Calculated properties

DFT-HSE06 run on Ga2Te5 (I4/m), +1.5% uniaxial strain along [100] finished: lowest optical phonon at the zone centre (negative if imaginary) = 63.62 cm⁻¹
PET-OMat-S (machine-learned potential) run on AgAl2AsSe2 (I-4m2, #119) finished: lowest optical phonon at the zone centre (negative if imaginary) = 44.88 cm⁻¹
optB88-vdW run on δ-Pd2Al3, P = 3 GPa finished: lowest optical phonon at the zone centre (negative if imaginary) = 135.6 cm⁻¹
HSE03 run on γ-MoC (P-6m2), +1% biaxial strain in the (0001) plane finished: lowest optical phonon at the zone centre (negative if imaginary) = 527.4 cm⁻¹
DFT-r2SCAN run on CdZn4S4Te (R3m) finished: lowest optical phonon at the zone centre (negative if imaginary) = 34.02 cm⁻¹
DFT-PBEsol run on SrLaAuSTe2 (Cmcm, #63), (001) biaxial strain, ε = +1.6% finished: lowest optical phonon at the zone centre (negative if imaginary) = 19.36 cm⁻¹
DFT-PBEsol run on Ta4GeSi7 (Pmm2, #25) finished: lowest optical phonon at the zone centre (negative if imaginary) = 133.4 cm⁻¹, electron-phonon coupling constant λ = 0.278, electrons' mean free path at 300 K = 13.35 nm
HISS run on lanthanum lutetium indium nitride (La5LuIn2N2) (I4/mmm, #139) finished: lowest optical phonon at the zone centre (negative if imaginary) = 37.63 cm⁻¹